DFT results

cubic AsCu3 [Pm-3m] was studied in GGA-PBEsol, where its bulk modulus equals 142 GPa.
cubic antiperovskite Ca3GeO [Pm-3m] was studied in MACE-MPA-0 (machine-learned potential), where its bulk modulus equals 61 GPa.
cubic FeAu7 [Fm-3m] was studied in MACE-MPA-0 (machine-learned potential), where its bulk modulus equals 124 GPa.
Pd5ZnAl2 [Cmmm] was studied in PET-OMat-S (machine-learned potential), where its bulk modulus equals 153 GPa.